Simulation summary

Cs4EuSi2Te6 in P1 / DFT (PBE) / formation enthalpy -0.88 eV atom⁻¹
Ti5VGe2B in Amm2 / r2SCAN meta-GGA / shear modulus of elasticity 108 GPa / Young's modulus 264 GPa
UAsSe in P4/nmm / r2SCAN meta-GGA / mass density 9.37 g/cc / energy relative to the most stable decomposition products -79 meV per atom / cohesive energy per atom 4.96 eV atom⁻¹ / total DOS at the Fermi energy 0.54 per eV per atom [observed: density = 9.831 g/cm³ (PbFCl type, X-ray diffraction)]
elpasolite Cs2KCeF6 / HSE06 hybrid DFT / calculated minimum direct band gap 3.66 eV
Na2RuOsO6 in P21/c / r2SCAN meta-GGA / maximum local magnetic moment 1.16 μ_B / volume magnetization μ0M 0.00 T
LaScTeSe2 in Pnma / an optimally tuned hybrid (PBE-based, with a spin-orbit correction) / calculated difference between the minimum direct gap and the fundamental gap with the optimally tuned hybrid functional 0.00 eV
Zn2AuGaO4 in P-3m1 / r2SCAN meta-GGA / mass density 7.99 g/cc / energy relative to the most stable decomposition products 55 meV per atom / cohesive energy per atom 4.03 eV atom⁻¹ / total DOS at the Fermi energy 0.012 per eV per atom
KPbFe2O3F3 in R32 / r2SCAN+U / formation enthalpy -2.15 eV atom⁻¹